{"compound": "TaNbAsP", "space_group": "Pmn2₁, orthorhombic", "system": "2:2 superlattice", "method": "DFT-PBE", "E_f [eV/atom]": -0.80}
{"compound": "TiMoN₂", "space_group": "P6̄m2, hexagonal", "method": "PET-MAD-S 1.6 (machine-learned potential)", "atomic volume [Å3/atom]": 9.6}
{"compound": "Y₂PtAuZn₂", "space_group": "P4mm, tetragonal", "system": "1:1 superlattice", "method": "DFT-PBE", "remark": "doubtful: it includes the strain energy of another functional's geometry", "E_f [eV/atom]": -0.65}
{"compound": "TiWSe4", "space_group": "P-6m2", "method": "DFT (LDA)", "remark": "doubtful: it includes the strain energy of another functional's geometry", "E_f [eV/atom]": -0.79}
{"compound": "HfZr₃C₂N₂", "space_group": "Cmmm, orthorhombic", "system": "1:1 superlattice", "method": "DFT-PBEsol", "calculated bandgap [eV]": 0.00}
{"compound": "CoNiSi₂Ge₂", "space_group": "P4mm, tetragonal", "system": "1:1 superlattice", "method": "SCAN", "D(E) averaged from about 0.4 eV below to about 0.4 eV above EF [states/eV per atom]": 0.245}
{"compound": "InGaSe₂", "system": "sheet, bilayer, one layer rotated by 180°, Se directly above In", "method": "r2SCAN+D3(BJ)", "calculated smallest direct gap [eV]": 1.482}
{"compound": "HfSnO₄", "space_group": "P2₁/c, monoclinic", "method": "DFT-r2SCAN", "remark": "doubtful: it includes the strain energy of another functional's geometry", "E_f [eV/atom]": -2.86}
{"compound": "WSeTe", "system": "sheet", "method": "DFT (LDA)", "remark": "doubtful", "CBM depth below vacuum [eV]": 3.39}
{"compound": "Bi2S3", "system": "sheet, two layers, parallel, S over Bi", "method": "PBEsol+D3(BJ)", "calculated smallest direct gap [eV]": 0.721}
{"compound": "NbPbSi₂C₂Sn₂", "space_group": "Pm, monoclinic", "system": "1:1 superlattice", "method": "SCAN", "atomic volume [Å3/atom]": 18.5}
{"compound": "CoNiSi₄", "space_group": "P4/mmm, tetragonal", "system": "1:1 superlattice", "method": "DFT-PBE", "D(E) averaged from about 0.4 eV below to about 0.4 eV above EF [states/eV per atom]": 0.199}